Computed values

alpha-germanium selenide (space group Pnma, no. 62), interstitial Al atom (Al$_{\mathrm{i}}$) / HSE06 (remark: this charge state isn't settled) / d$_{NN}$(Al–Se) at q = +3 2.38 Å / d$_{NN}$(Al–Se) at q = +1 2.43 Å
As$_{2}$Se$_{3}$ (arsenic triselenide) (space group C2/m, no. 12), interstitial Al atom (Al$_{\mathrm{i}}$) / HSE06 (remark: this charge state isn't settled) / d$_{NN}$(Al–Se) at q = +3 2.53 Å / d$_{NN}$(Al–Se) at q = +1 2.38 Å
2H-tungsten diselenide, interstitial Al atom (Al$_{\mathrm{i}}$) / r²SCAN+rVV10 / d$_{NN}$(Al–Se) at q = +2 2.55 Å / d$_{NN}$(Al–Se) at q = +1 2.57 Å
γ-indium monoselenide, interstitial Al atom (Al$_{\mathrm{i}}$) / DD-RSH-CAM (remark: the guest may have taken a host atom's site) / d$_{NN}$(Al–Se) at q = +1 2.41 Å